Relaxed structures from a DFT study of Au on Zn's site in ZnO (P63mc)

They can include metastable forms and reference structures, such as a clean host or a free molecule. Learned potentials proposed many of the starting structures, and made any amorphous part.

A periodic cell (AuO150Zn149, charge +1), relaxed in DD-r2SCAN (23.1% exact exchange):
300
Lattice="16.1289 0 0 -8.0644 13.968 0 0 0 15.5288" pbc="T T T"
Zn -0.042 1.913 0.024
Zn 3.266 1.913 0.024
Zn 6.496 1.923 0.003
Zn 12.858 1.923 0.003
Zn -1.631 4.681 -0.001
Zn 4.855 4.681 -0.001
Zn -3.214 7.446 0
Zn 6.439 7.446 0
Zn -4.785 10.194 0.042
Zn 8.01 10.194 0.042
Zn 0.044 13.063 0.006
Zn 3.18 13.063 0.006
Zn -3.029 13.162 0.096
Zn 6.254 13.162 0.096
O -6.452 12.874 1.739
O -0.014 1.836 1.998
O 3.239 1.836 1.998
O 6.468 1.879 1.971
O 9.677 1.878 1.965
O 12.885 1.879 1.971
O -1.612 4.649 1.97
O 1.612 4.64 1.955
O 4.837 4.649 1.97
O 8.067 4.672 1.964
O 11.286 4.672 1.964
O -3.218 7.444 1.968
O 0.002 7.443 1.961
O 3.223 7.443 1.961
O 6.443 7.444 1.968
O 9.677 7.46 1.963
O -4.822 10.218 1.994
O -1.604 10.245 1.969
O 1.612 10.245 1.964
O 4.828 10.245 1.969
O 8.046 10.218 1.994
O 0.01 13.048 1.974
O 3.214 13.048 1.974
O -3.187 13.055 2.038
O 6.411 13.055 2.038
Zn 1.612 0.86 2.453
Zn 8.074 0.942 2.593
Zn 11.279 0.942 2.593
Zn 4.869 0.96 2.622
Zn 14.484 0.96 2.622
Zn 0.004 3.716 2.58
Zn 3.221 3.716 2.58
Zn 6.46 3.742 2.589
Zn 9.677 3.739 2.585
Zn 12.893 3.742 2.589
Zn -1.605 6.51 2.586
Zn 1.612 6.503 2.572
Zn 4.829 6.51 2.586
Zn 8.064 6.529 2.586
Zn 11.289 6.529 2.586
Zn -3.195 9.294 2.602
Zn 0.009 9.3 2.581
Zn 3.216 9.3 2.581
Zn 6.42 9.294 2.602
Zn 9.677 9.309 2.601
Zn -4.797 12.085 2.561
Zn -1.574 12.092 2.617
Zn 1.612 12.1 2.594
Zn 4.798 12.092 2.617
Zn 8.022 12.085 2.561
O 1.612 0.869 4.465
O 1.612 6.507 4.544
O -4.848 12.105 4.536
O 8.072 12.105 4.536
O 4.85 0.931 4.582
O 8.067 0.933 4.561
O 11.286 0.933 4.561
O 14.503 0.931 4.582
O 0.004 3.712 4.55
O 3.22 3.712 4.55
O 6.454 3.728 4.557
O 9.677 3.731 4.554
O 12.899 3.728 4.558
O -1.61 6.51 4.556
O 4.835 6.51 4.556
O 8.064 6.524 4.556
O 11.289 6.524 4.556
O -3.216 9.306 4.567
O 0.004 9.303 4.552
O 3.221 9.303 4.552
O 6.441 9.306 4.567
O 9.677 9.312 4.566
O -1.601 12.094 4.579
O 1.612 12.101 4.561
O 4.826 12.094 4.579
Zn 0.021 1.842 5.121
Zn 3.204 1.842 5.121
Zn 6.463 1.872 5.183
Zn 9.677 1.871 5.175
Zn 12.891 1.872 5.183
Zn -1.608 4.645 5.167
Zn 4.832 4.645 5.167
Zn 1.612 4.65 5.166
Zn 8.065 4.661 5.172
Zn 11.288 4.661 5.172
Zn -3.22 7.438 5.176
Zn 0.005 7.44 5.168
Zn 3.22 7.44 5.168
Zn 6.445 7.438 5.176
Zn 9.677 7.446 5.178
Zn -4.832 10.234 5.16
Zn -1.6 10.23 5.184
Zn 1.612 10.237 5.173
Zn 4.824 10.23 5.184
Zn 8.056 10.234 5.16
Zn -6.452 13.02 5.197
Zn -3.218 13.031 5.156
Zn 0.009 13.042 5.181
Zn 3.216 13.042 5.181
Zn 6.443 13.031 5.156
O 0.001 1.853 7.105
O 3.223 1.853 7.105
O 6.456 1.865 7.15
O 9.677 1.867 7.144
O 12.897 1.865 7.15
O -1.612 4.647 7.138
O 1.612 4.644 7.137
O 4.836 4.647 7.138
O 8.065 4.658 7.142
O 11.288 4.658 7.142
O -3.223 7.44 7.146
O 0.003 7.442 7.138
O 3.221 7.442 7.138
O 6.447 7.44 7.146
O 9.677 7.448 7.148
O -4.834 10.228 7.138
O 1.612 10.238 7.143
O 8.058 10.228 7.138
O -3.216 13.033 7.135
O 0.006 13.04 7.149
O 3.219 13.04 7.149
O 6.441 13.032 7.135
O -1.609 10.236 7.152
O 4.833 10.236 7.153
O -6.452 13.02 7.204
Zn 4.841 0.936 7.737
Zn 14.513 0.936 7.737
Zn 1.612 0.97 7.714
Zn -0.002 3.716 7.745
Zn 3.227 3.716 7.745
Zn -4.79 12.073 7.725
Zn 8.015 12.073 7.725
Zn 8.069 0.935 7.762
Zn 11.284 0.935 7.762
Zn 6.454 3.729 7.758
Zn 9.677 3.728 7.759
Zn 12.9 3.729 7.758
Zn -1.606 6.508 7.753
Zn 1.612 6.506 7.756
Zn 4.831 6.508 7.753
Zn 8.063 6.515 7.761
Zn 11.29 6.515 7.761
Zn -3.214 9.295 7.76
Zn 0.006 9.299 7.761
Zn 3.218 9.299 7.761
Zn 6.439 9.295 7.76
Zn 9.677 9.303 7.757
Zn -1.597 12.1 7.753
Zn 1.612 12.098 7.76
Zn 4.821 12.1 7.753
O 1.612 0.928 9.722
O 4.836 0.93 9.713
O 8.065 0.934 9.732
O 11.288 0.934 9.732
O 14.518 0.93 9.713
O 0.003 3.704 9.718
O 3.222 3.704 9.718
O 6.452 3.727 9.728
O 9.677 3.73 9.729
O 12.902 3.727 9.728
O -1.606 6.508 9.724
O 1.612 6.501 9.727
O 4.831 6.508 9.724
O 8.065 6.525 9.732
O 11.288 6.525 9.732
O -3.218 9.307 9.733
O 0.003 9.301 9.731
O 3.222 9.301 9.731
O 6.443 9.307 9.733
O 9.677 9.323 9.734
O -4.818 12.092 9.746
O -1.605 12.1 9.725
O 1.612 12.097 9.729
O 4.829 12.1 9.725
O 8.043 12.092 9.746
Zn -6.452 13.02 9.923
Zn 6.453 1.867 10.339
Zn 9.677 1.87 10.346
Zn 12.9 1.867 10.339
Zn -1.607 4.647 10.338
Zn 1.612 4.641 10.342
Zn 4.831 4.647 10.338
Zn 8.064 4.659 10.344
Zn 11.29 4.659 10.344
Zn -3.215 7.435 10.339
Zn 0.005 7.438 10.345
Zn 3.22 7.438 10.345
Zn 6.44 7.435 10.339
Zn 9.677 7.448 10.349
Zn -1.601 10.238 10.346
Zn 1.612 10.237 10.346
Zn 4.826 10.238 10.346
Zn 0.009 13.04 10.34
Zn 3.216 13.04 10.34
Zn -3.189 13.051 10.336
Zn 6.414 13.051 10.336
Zn -0.013 1.859 10.356
Zn 3.237 1.859 10.356
Zn -4.827 10.21 10.356
Zn 8.051 10.21 10.356
O 0.013 1.809 12.317
O 3.211 1.809 12.317
O 6.454 1.872 12.311
O 9.677 1.879 12.316
O 12.9 1.872 12.311
O -1.603 4.636 12.306
O 1.612 4.625 12.312
O 4.827 4.636 12.306
O 8.066 4.67 12.313
O 11.288 4.67 12.313
O -3.215 7.433 12.309
O 0.005 7.439 12.314
O 3.22 7.439 12.314
O 6.439 7.433 12.309
O 9.677 7.472 12.322
O -4.818 10.225 12.33
O -1.605 10.249 12.319
O 1.612 10.242 12.316
O 4.83 10.249 12.319
O 8.043 10.225 12.33
O -3.186 13.052 12.307
O 0.013 13.053 12.309
O 3.211 13.053 12.309
O 6.411 13.052 12.307
Zn 8.069 0.945 12.932
Zn 11.284 0.945 12.932
Zn 0 3.697 12.94
Zn 3.224 3.697 12.94
Zn 6.455 3.736 12.927
Zn 9.677 3.739 12.931
Zn 12.898 3.736 12.927
Zn -1.601 6.496 12.929
Zn 1.612 6.493 12.931
Zn 4.825 6.496 12.929
Zn 8.064 6.527 12.931
Zn 11.289 6.527 12.931
Zn -3.189 9.276 12.934
Zn 0.008 9.299 12.934
Zn 3.216 9.299 12.934
Zn 6.413 9.276 12.934
Zn -1.566 12.107 12.943
Zn 1.612 12.104 12.928
Zn 4.791 12.107 12.943
Zn 4.856 0.946 12.954
Zn 14.497 0.946 12.954
Zn 9.677 9.323 12.952
Zn -4.651 12.028 12.977
Zn 7.876 12.028 12.977
Zn 1.612 0.974 13.072
O -6.452 12.849 13.215
O 8.076 0.949 14.904
O 11.278 0.949 14.904
O 4.884 0.99 14.918
O 14.47 0.99 14.918
O -0.032 3.771 14.9
O 3.257 3.771 14.9
O 6.472 3.766 14.898
O 9.677 3.752 14.902
O 12.881 3.766 14.898
O -1.614 6.532 14.896
O 1.612 6.515 14.899
O 4.838 6.532 14.896
O 8.07 6.556 14.902
O 11.284 6.556 14.902
O -3.197 9.308 14.902
O 0.005 9.309 14.903
O 3.22 9.309 14.903
O 6.421 9.308 14.902
O 9.677 9.373 14.925
O -1.55 12.117 14.909
O 1.612 12.1 14.897
O 4.774 12.117 14.909
O 1.612 1.193 14.963
O -4.53 12.114 15.01
O 7.755 12.114 15.01
Au -6.452 12.657 15.229
Zn 9.677 1.896 15.525
Zn 1.612 4.644 15.507
Zn 8.077 4.694 15.523
Zn 11.277 4.694 15.523
Zn 0.005 7.446 15.517
Zn 3.219 7.446 15.517
Zn 9.677 7.481 15.524
Zn 1.612 10.241 15.521
Zn -1.591 10.255 15.527
Zn 4.815 10.255 15.527

A periodic cell (AuO150Zn149, net moment 1 μB), relaxed in DD-r2SCAN (23.1% exact exchange):
300
Lattice="16.1289 0 0 -8.0644 13.968 0 0 0 15.5288" pbc="T T T"
Zn 3.256 1.94 0.013
Zn 12.859 1.864 0
Zn -0.149 1.958 0.048
Zn 11.27 4.645 -0.001
Zn -1.65 4.68 0.006
Zn 4.849 4.682 0.001
Zn -3.224 7.406 0.006
Zn 9.656 7.411 0
Zn -4.831 10.067 0.048
Zn -3.144 13.025 0.013
Zn 0.028 13.034 0.001
O -0.025 1.884 2.001
O 3.231 1.885 1.974
O 6.443 1.858 1.968
O 9.666 1.86 1.969
O 12.889 1.866 1.971
O 8.056 4.648 1.969
O -1.626 4.66 1.977
O 1.608 4.662 1.969
O 4.841 4.665 1.972
O 11.28 4.65 1.97
O -3.229 7.437 1.977
O -0.002 7.449 1.968
O 9.673 7.437 1.971
O 3.228 7.454 1.965
O 6.455 7.452 1.97
O -4.833 10.211 2.001
O -1.611 10.237 1.969
O 1.617 10.244 1.965
O 4.846 10.248 1.96
O 8.079 10.242 1.962
O -3.204 13.031 1.974
O 0.008 13.035 1.972
O 3.229 13.039 1.97
O -6.394 13.071 1.973
O 6.457 13.05 1.962
Zn 8.088 12.119 2.51
Zn 4.83 0.927 2.59
Zn 8.056 0.928 2.588
Zn 11.279 0.93 2.587
Zn 14.496 0.93 2.598
Zn 1.606 0.973 2.583
Zn 3.225 3.748 2.596
Zn 6.444 3.72 2.588
Zn 9.668 3.72 2.588
Zn 12.893 3.725 2.591
Zn -0.007 3.751 2.604
Zn -1.61 6.521 2.595
Zn 1.616 6.527 2.582
Zn 4.841 6.528 2.587
Zn 8.057 6.51 2.587
Zn 11.285 6.51 2.591
Zn -3.207 9.294 2.604
Zn 0.008 9.311 2.582
Zn 3.235 9.318 2.576
Zn 6.46 9.32 2.572
Zn 9.666 9.296 2.599
Zn -4.806 12.08 2.583
Zn -1.594 12.095 2.596
Zn 1.622 12.103 2.587
Zn 4.85 12.11 2.572
O 3.23 9.315 4.549
O 6.458 9.317 4.546
O 4.846 12.109 4.546
O 8.083 12.117 4.503
O 1.613 0.941 4.552
O 4.833 0.929 4.56
O 8.059 0.929 4.558
O 11.285 0.932 4.557
O 14.512 0.935 4.566
O -0.001 3.734 4.571
O 3.225 3.73 4.564
O 6.447 3.721 4.558
O 9.672 3.722 4.558
O 12.899 3.726 4.56
O -1.611 6.52 4.563
O 1.615 6.523 4.554
O 4.84 6.522 4.557
O 8.062 6.514 4.557
O 11.288 6.515 4.56
O -3.219 9.308 4.571
O 0.004 9.312 4.554
O 9.678 9.308 4.566
O -4.831 12.102 4.552
O -1.609 12.103 4.564
O 1.616 12.106 4.557
Zn -0.002 1.867 5.174
Zn 3.225 1.867 5.179
Zn 6.447 1.86 5.176
Zn 9.672 1.86 5.175
Zn 12.896 1.863 5.175
Zn -1.62 4.658 5.179
Zn 1.614 4.665 5.18
Zn 4.84 4.662 5.177
Zn 8.059 4.653 5.175
Zn 11.284 4.653 5.177
Zn -3.228 7.443 5.18
Zn 9.674 7.444 5.175
Zn 0.003 7.452 5.175
Zn 3.228 7.455 5.171
Zn 6.454 7.458 5.168
Zn -4.836 10.24 5.174
Zn -1.605 10.241 5.18
Zn 1.618 10.243 5.171
Zn 4.843 10.246 5.161
Zn 8.067 10.262 5.152
Zn -6.446 13.041 5.159
Zn -3.222 13.035 5.179
Zn 0.005 13.036 5.177
Zn 3.234 13.036 5.168
Zn 6.469 13.03 5.152
O 0.002 1.864 7.146
O 6.447 1.86 7.147
O 9.673 1.861 7.145
O 12.898 1.863 7.143
O -1.618 4.657 7.148
O 1.614 4.661 7.148
O 4.838 4.659 7.147
O 8.06 4.653 7.145
O 11.285 4.653 7.146
O -3.228 7.446 7.148
O 9.675 7.445 7.143
O 0.001 7.451 7.145
O 3.226 7.453 7.141
O 6.453 7.453 7.138
O -4.837 10.245 7.146
O -1.609 10.242 7.148
O 1.616 10.243 7.141
O 4.841 10.245 7.132
O 8.066 10.253 7.126
O -6.446 13.04 7.133
O 0.001 13.035 7.147
O 3.229 13.037 7.138
O 6.461 13.034 7.126
O 3.224 1.864 7.15
O -3.226 13.035 7.15
Zn 14.513 0.928 7.744
Zn 6.456 9.318 7.747
Zn 9.673 9.311 7.744
Zn 4.845 12.107 7.747
Zn 1.612 0.93 7.766
Zn 4.836 0.93 7.765
Zn 8.061 0.93 7.762
Zn 11.287 0.929 7.759
Zn -0.001 3.729 7.756
Zn 3.225 3.728 7.764
Zn 6.448 3.723 7.762
Zn 9.673 3.723 7.762
Zn 12.898 3.724 7.762
Zn -1.612 6.52 7.762
Zn 1.615 6.523 7.763
Zn 4.84 6.524 7.758
Zn 8.06 6.517 7.759
Zn 11.287 6.516 7.762
Zn -3.224 9.31 7.756
Zn 0.005 9.312 7.763
Zn 3.231 9.316 7.758
Zn -4.841 12.106 7.766
Zn -1.611 12.104 7.764
Zn 1.618 12.105 7.758
Zn 8.072 12.11 7.758
O 1.609 0.931 9.742
O 4.833 0.928 9.737
O 8.058 0.929 9.732
O 11.284 0.929 9.728
O 14.507 0.933 9.714
O -0.003 3.733 9.726
O 3.223 3.728 9.735
O 6.446 3.721 9.732
O 9.671 3.722 9.732
O 12.897 3.724 9.731
O -1.612 6.52 9.731
O 1.615 6.522 9.733
O 4.839 6.523 9.728
O 8.059 6.515 9.728
O 11.287 6.514 9.731
O -3.221 9.306 9.726
O 0.004 9.313 9.733
O 3.231 9.315 9.728
O 6.454 9.316 9.717
O 9.674 9.304 9.714
O -4.842 12.103 9.742
O -1.612 12.102 9.735
O 1.616 12.104 9.728
O 4.843 12.106 9.717
O 8.076 12.113 9.729
Zn -0.016 1.869 10.328
Zn 3.224 1.868 10.348
Zn 9.673 1.859 10.347
Zn 12.897 1.861 10.344
Zn -1.619 4.657 10.345
Zn 1.608 4.66 10.349
Zn 4.838 4.662 10.345
Zn 8.059 4.654 10.347
Zn 11.284 4.653 10.35
Zn -3.229 7.444 10.345
Zn 9.673 7.446 10.344
Zn 0 7.45 10.349
Zn 3.228 7.454 10.348
Zn 6.452 7.457 10.343
Zn -4.841 10.226 10.328
Zn -1.612 10.238 10.349
Zn 1.618 10.243 10.348
Zn 4.845 10.247 10.345
Zn 8.067 10.244 10.336
Zn -3.222 13.033 10.348
Zn 0.004 13.034 10.345
Zn 3.232 13.034 10.343
Zn 6.453 13.04 10.336
Zn 6.448 1.861 10.35
Zn -6.448 13.039 10.368
O -0.034 1.883 12.298
O 3.221 1.872 12.324
O 6.441 1.857 12.322
O 9.666 1.858 12.317
O 12.888 1.865 12.314
O 8.055 4.649 12.317
O 11.279 4.65 12.32
O -1.628 4.659 12.313
O 1.604 4.659 12.32
O 4.838 4.663 12.315
O -3.231 7.436 12.313
O -0.001 7.45 12.319
O 9.671 7.436 12.314
O 3.226 7.454 12.318
O 6.453 7.456 12.312
O -4.838 10.205 12.298
O -1.615 10.235 12.32
O 1.617 10.242 12.318
O 4.848 10.249 12.314
O 8.076 10.239 12.297
O -3.22 13.028 12.324
O 0.006 13.033 12.315
O 3.231 13.035 12.312
O 6.453 13.049 12.297
O -6.424 13.053 12.358
Zn 4.828 0.926 12.933
Zn 8.057 0.926 12.935
Zn 11.28 0.927 12.931
Zn 14.499 0.932 12.934
Zn 1.578 0.983 12.903
Zn -0.015 3.739 12.939
Zn 3.224 3.742 12.933
Zn 6.442 3.722 12.935
Zn 9.667 3.72 12.934
Zn 12.894 3.724 12.936
Zn -1.614 6.518 12.932
Zn 1.614 6.524 12.937
Zn 4.842 6.528 12.933
Zn 8.055 6.513 12.931
Zn 11.284 6.512 12.936
Zn -3.221 9.293 12.939
Zn 0.005 9.311 12.937
Zn 3.236 9.318 12.935
Zn 6.464 9.321 12.938
Zn 9.669 9.297 12.934
Zn -4.812 12.05 12.903
Zn -1.6 12.096 12.933
Zn 1.622 12.104 12.933
Zn 4.852 12.112 12.938
Zn 8.058 12.103 12.947
O 4.824 0.923 14.909
O 8.05 0.925 14.907
O 11.262 0.93 14.903
O 14.467 0.945 14.904
O 1.502 1.239 14.894
O 6.438 3.716 14.907
O 9.662 3.716 14.906
O 12.885 3.726 14.909
O -0.036 3.789 14.906
O 3.234 3.776 14.903
O -1.607 6.522 14.902
O 1.617 6.53 14.907
O 4.841 6.53 14.903
O 8.049 6.495 14.903
O 11.282 6.503 14.909
O -3.189 9.249 14.906
O 0.012 9.31 14.907
O 3.235 9.318 14.905
O 6.451 9.296 14.904
O 9.664 9.263 14.904
O -4.628 11.857 14.894
O 7.965 12.049 14.86
O -1.565 12.088 14.903
O 1.624 12.102 14.903
O 4.824 12.114 14.904
Au -6.001 13.297 15.329
Zn 6.445 1.859 15.525
Zn 9.658 1.858 15.526
Zn 8.051 4.642 15.526
Zn 1.6 4.668 15.523
Zn 0.002 7.451 15.523
Zn 3.23 7.459 15.521
Zn 6.453 7.452 15.526
Zn -1.609 10.227 15.523
Zn 1.623 10.243 15.521
Zn 4.856 10.253 15.511
Zn 8.073 10.257 15.509
Zn 3.229 13.038 15.526
Zn 6.468 13.038 15.509

A periodic cell (AuO150Zn149, charge -1), relaxed in DD-r2SCAN (23.1% exact exchange):
300
Lattice="16.1289 0 0 -8.0644 13.968 0 0 0 15.5288" pbc="T T T"
Zn -0.123 1.933 0.043
Zn 3.276 1.909 -0.001
Zn 6.489 1.885 0.006
Zn 9.68 1.866 0.003
Zn 12.877 1.862 0
Zn -1.641 4.677 0.007
Zn 4.856 4.678 0
Zn 8.069 4.657 0.003
Zn 11.281 4.651 0.003
Zn -3.222 7.415 0.007
Zn 9.664 7.428 0
Zn -4.84 10.103 0.043
Zn 0.027 13.041 0
Zn -3.161 13.057 -0.001
O -0.026 1.888 1.997
O 3.238 1.89 1.969
O 6.458 1.867 1.977
O 9.675 1.865 1.974
O 12.894 1.866 1.972
O -1.624 4.663 1.978
O 1.61 4.663 1.964
O 4.845 4.665 1.972
O 8.065 4.654 1.974
O 11.285 4.654 1.974
O -3.226 7.437 1.978
O -0.001 7.449 1.968
O 6.451 7.443 1.971
O 9.675 7.441 1.972
O 3.226 7.451 1.967
O -4.83 10.209 1.997
O -1.609 10.238 1.964
O 1.613 10.243 1.967
O 4.835 10.242 1.959
O 8.059 10.226 1.964
O -3.196 13.034 1.969
O 0.01 13.039 1.972
O 3.219 13.041 1.971
O 6.434 13.042 1.964
O -6.446 13.041 2.241
Zn 8.068 12.108 2.544
Zn 1.611 0.94 2.56
Zn 4.831 0.927 2.575
Zn 8.064 0.929 2.591
Zn 11.287 0.929 2.589
Zn 14.508 0.921 2.591
Zn -0.003 3.744 2.597
Zn 3.225 3.741 2.586
Zn 6.449 3.726 2.591
Zn 9.675 3.724 2.593
Zn 12.899 3.723 2.591
Zn -1.609 6.521 2.595
Zn 1.614 6.522 2.581
Zn 4.838 6.524 2.588
Zn 8.061 6.517 2.589
Zn 11.287 6.517 2.591
Zn -3.21 9.301 2.597
Zn 0.003 9.312 2.581
Zn 3.228 9.314 2.578
Zn 6.449 9.313 2.571
Zn 9.664 9.311 2.591
Zn -4.833 12.1 2.56
Zn -1.6 12.098 2.586
Zn 1.617 12.102 2.588
Zn 4.838 12.104 2.571
O 6.441 9.301 4.547
O 4.824 12.103 4.547
O 4.845 0.935 4.55
O 8.066 0.931 4.562
O 11.284 0.932 4.559
O 14.503 0.937 4.561
O 1.613 0.975 4.57
O -0.006 3.744 4.565
O 3.23 3.741 4.557
O 6.452 3.727 4.562
O 9.675 3.724 4.563
O 12.898 3.728 4.561
O -1.611 6.52 4.564
O 1.613 6.523 4.554
O 4.836 6.521 4.559
O 8.062 6.513 4.559
O 11.29 6.513 4.562
O -3.213 9.299 4.565
O 0.003 9.31 4.554
O 3.222 9.31 4.551
O 9.675 9.299 4.561
O -4.801 12.084 4.57
O -1.597 12.101 4.557
O 1.613 12.103 4.559
O 8.031 12.087 4.562
Zn -6.451 13.038 5.05
Zn -0.006 1.87 5.16
Zn 3.231 1.871 5.161
Zn 6.451 1.863 5.17
Zn 9.675 1.862 5.18
Zn 12.896 1.864 5.174
Zn -1.62 4.659 5.18
Zn 1.614 4.661 5.173
Zn 4.841 4.661 5.177
Zn 8.063 4.655 5.18
Zn 11.287 4.654 5.18
Zn -3.227 7.443 5.18
Zn 6.45 7.449 5.171
Zn 9.675 7.443 5.174
Zn 0.002 7.451 5.176
Zn 3.225 7.452 5.173
Zn -4.836 10.235 5.16
Zn -1.609 10.243 5.173
Zn 1.614 10.242 5.173
Zn 4.838 10.243 5.161
Zn 8.057 10.238 5.155
Zn -3.216 13.037 5.161
Zn 0.005 13.037 5.177
Zn 3.224 13.037 5.171
Zn 6.443 13.034 5.154
O -0.011 1.872 7.135
O 3.235 1.872 7.135
O 6.456 1.866 7.141
O 9.675 1.863 7.149
O 12.892 1.867 7.143
O -1.619 4.659 7.149
O 1.613 4.662 7.144
O 4.84 4.66 7.147
O 8.064 4.655 7.149
O 11.287 4.655 7.15
O -3.226 7.443 7.149
O 6.449 7.446 7.142
O 9.676 7.438 7.143
O 0 7.45 7.148
O 3.224 7.451 7.145
O -4.836 10.23 7.135
O -1.608 10.241 7.144
O 1.613 10.242 7.145
O 4.834 10.241 7.133
O 8.059 10.23 7.128
O -6.45 13.038 7.073
O -3.213 13.041 7.135
O 0.003 13.037 7.147
O 3.221 13.037 7.142
O 6.437 13.04 7.128
Zn 1.612 0.923 7.702
Zn 4.839 0.932 7.748
Zn 14.511 0.931 7.74
Zn 9.674 9.308 7.74
Zn -4.847 12.109 7.702
Zn 8.07 12.109 7.693
Zn 8.062 0.93 7.763
Zn 11.288 0.929 7.764
Zn -0.001 3.728 7.754
Zn 3.224 3.727 7.758
Zn 6.449 3.724 7.763
Zn 9.675 3.724 7.767
Zn 12.901 3.725 7.766
Zn -1.612 6.519 7.767
Zn 1.613 6.52 7.766
Zn 4.837 6.521 7.764
Zn 8.061 6.518 7.764
Zn 11.288 6.517 7.766
Zn -3.224 9.311 7.754
Zn 0.001 9.312 7.766
Zn 3.227 9.313 7.763
Zn 6.448 9.313 7.752
Zn -1.612 12.104 7.758
Zn 1.614 12.104 7.764
Zn 4.837 12.103 7.752
O 1.611 0.94 9.679
O 4.841 0.933 9.717
O 8.063 0.93 9.732
O 11.287 0.93 9.733
O 14.506 0.933 9.707
O -0.002 3.734 9.722
O 3.224 3.731 9.727
O 6.449 3.725 9.732
O 9.675 3.724 9.737
O 12.9 3.725 9.735
O -1.613 6.519 9.736
O 1.613 6.52 9.736
O 4.837 6.52 9.733
O 8.061 6.517 9.733
O 11.288 6.516 9.735
O -3.219 9.306 9.722
O 0.001 9.312 9.736
O 3.226 9.312 9.732
O 6.444 9.31 9.718
O 9.674 9.303 9.707
O -4.833 12.1 9.68
O -1.609 12.102 9.727
O 1.613 12.104 9.733
O 4.833 12.101 9.718
O 8.054 12.1 9.665
Zn -0.004 1.86 10.311
Zn 3.22 1.859 10.323
Zn 6.447 1.86 10.348
Zn 12.904 1.859 10.349
Zn 9.674 7.453 10.349
Zn -4.843 10.241 10.311
Zn 8.064 10.251 10.319
Zn -6.46 13.033 10.266
Zn -3.232 13.034 10.323
Zn 6.458 13.033 10.319
Zn 9.675 1.86 10.352
Zn -1.614 4.654 10.351
Zn 1.61 4.654 10.352
Zn 4.836 4.657 10.35
Zn 8.061 4.656 10.352
Zn 11.288 4.655 10.355
Zn 0 7.45 10.354
Zn -3.228 7.45 10.351
Zn 3.226 7.452 10.354
Zn 6.451 7.456 10.351
Zn -1.616 10.242 10.352
Zn 1.614 10.243 10.354
Zn 4.842 10.246 10.352
Zn -0.001 13.035 10.35
Zn 3.23 13.034 10.351
O -6.459 13.033 12.214
O -0.024 1.872 12.274
O 3.23 1.866 12.291
O 6.453 1.864 12.315
O 9.674 1.862 12.32
O 12.895 1.865 12.316
O -1.619 4.657 12.318
O 1.608 4.654 12.321
O 4.839 4.659 12.318
O 8.062 4.655 12.32
O 11.287 4.654 12.324
O -3.228 7.445 12.318
O 9.675 7.442 12.316
O 0.001 7.451 12.323
O 3.224 7.452 12.322
O 6.451 7.454 12.317
O -4.843 10.219 12.274
O -1.618 10.241 12.321
O 1.613 10.241 12.322
O 4.843 10.246 12.318
O 8.07 10.235 12.276
O -3.221 13.039 12.291
O 0.002 13.036 12.318
O 3.229 13.035 12.317
O 6.447 13.047 12.276
Zn 1.596 0.934 12.875
Zn 4.83 0.927 12.932
Zn 8.06 0.929 12.937
Zn 11.289 0.927 12.934
Zn 14.516 0.924 12.927
Zn -0.005 3.714 12.942
Zn 3.224 3.719 12.936
Zn 6.447 3.723 12.937
Zn 9.674 3.723 12.938
Zn 12.902 3.723 12.939
Zn -1.614 6.518 12.935
Zn 1.613 6.515 12.942
Zn 4.841 6.523 12.937
Zn 8.06 6.52 12.935
Zn 11.288 6.52 12.939
Zn -3.238 9.313 12.942
Zn -0.003 9.314 12.942
Zn 3.234 9.317 12.941
Zn 6.469 9.327 12.942
Zn 9.67 9.316 12.927
Zn -4.845 12.09 12.875
Zn -1.62 12.108 12.936
Zn 1.618 12.106 12.937
Zn 4.86 12.114 12.942
Zn 8.077 12.113 12.931
O 1.518 1.302 14.836
O -4.567 11.839 14.836
O 7.936 12.032 14.828
O 8.082 0.933 14.908
O 11.276 0.932 14.905
O 14.473 0.941 14.897
O 4.903 0.969 14.898
O 6.462 3.739 14.908
O 9.674 3.723 14.909
O 12.89 3.727 14.912
O -0.037 3.785 14.906
O 3.25 3.772 14.902
O -1.607 6.522 14.904
O 1.616 6.524 14.911
O 4.841 6.53 14.906
O 8.057 6.506 14.905
O 11.285 6.507 14.912
O -3.193 9.251 14.906
O 0.006 9.313 14.911
O 3.231 9.315 14.909
O 6.447 9.291 14.905
O 9.664 9.271 14.897
O -1.56 12.104 14.902
O 1.623 12.103 14.906
O 4.818 12.113 14.905
Au -5.858 13.38 15.137
Zn 1.609 4.649 15.515
Zn 0.003 7.452 15.523
Zn 3.229 7.455 15.522
Zn 6.455 7.453 15.526
Zn -1.621 10.244 15.515
Zn 1.618 10.244 15.522
Zn 4.858 10.255 15.509
Zn 8.076 10.273 15.512
Zn 3.23 13.038 15.526
Zn 6.483 13.032 15.512
